Calculated properties

triclinic Yb₂Pd(BO₃)₂ (space group #2) by r²SCAN => largest spin moment within a sphere 0.70 μB
orthorhombic Au₃In₂Sb (space group #63) by HSE06 => calculated band gap with spin-orbit coupling 0.00 eV
orthorhombic perovskite praseodymium indate by r²SCAN => elastic constant (C44) 61.9 GPa, elastic constant (C55) 63.1 GPa, elastic constant (C66) 83.1 GPa
Sc3Hf2N4 (space group C2/m) by r²SCAN => states at the Fermi level 0.31 per eV per atom